Calculated properties

r2SCAN meta-GGA run on BiGaO3 (space group P21/m) finished: total magnetic moment per atom = 0.00 μB per atom